Calculated properties

Calculations on double perovskite barium manganese tungstate (Fm-3m, #225) (at a temperature of 600 K) with r2SCAN+U yield a median free path (heat carriers) of 6.4 nm, a median speed (heat carriers) of 2.6 km/s and a median lifetime (heat carriers) of 2.8 ps.